| formula | symmetry | system | theory | remark | result |
|---|---|---|---|---|---|
| Si(100)-(2×1), with one OH and one H on each dimer, and every OH on the same side of the row | - | N atom (bonded to 2 C and Al; accepting an H bond from O) of intact adsorbed Al(NMe2)3, coverage 0.85 per nm² | PBEsol ΔSCF on r2SCAN+rVV10 geometries | not checked against measurements; the surface is metastable, as it has a lower form; at best metastable, as a reacted form is lower | N 1s binding energy shift relative to N bonded to 2 C and Al in gas-phase Al(NMe2)3 -1.05 eV |
| gas-phase reaction Ru(dmpd)2 + C6H5OH → Ru(OC6H5)(dmpd) + Hdmpd | - | second reactant: a molecular model of a phenolic hydroxyl; surface modeled: an oxidised carbon mask, or a resist; Hdmpd: 2,4-dimethyl-1,3-pentadiene, dmpd: 2,4-dimethylpentadienyl | ωB97X-D3(BJ) | - | Ru–C interatomic distance for the bond that reacts in the first reactant 2.15 angstrom; first-reactant Mayer bond order for the Ru–C bond that undergoes reaction 2.79; Hirshfeld charge q_Ru in reactant 1 0.38 e; second reactant's reacting H–O bond length 0.96 angstrom; Mayer bond order of the reacting H-O bond in the second reactant 0.96 |
| hydroxylated α-cristobalite SiO₂(101) (single silanols, 4.9 OH/nm²) | - | band of the Mo-C stretch of CH3 bonded to Mo (one mode per cell) at the reacting site after the step O-MoCl4* + AlMe3 → O-MoMeCl3* + AlMe2Cl (earlier: MoCl5 binds at O-H and loses Cl as HCl), cell area 1.6 nm² | DFT-PBEsol | such values missed their lab check in r2SCAN+rVV10; the product may have lower forms | harmonic vibrational frequency 505 cm^-1 |
| HfO2 | Pca21 | N on O's site next to Sr on Hf's site, charge 0, spin 1/2, on the O site with 3 Hf at a mean 2.10 Å, about C1 symmetry, nucleus: Sr with 7 O at 2.34 to 2.92 Å and 1 N at 2.71 Å, part of the defect, 2.71 Å from the atom with the most spin | DFT-HSE06 | the electron may be partly the host's own | electric quadrupole coupling constant of strontium-87 84.9 MHz; EFG asymmetry parameter η 0.83; spin density integrated over the atom's Voronoi cell 0.002 electrons; d-orbital spin population in the atom's PAW sphere 0.001 electrons |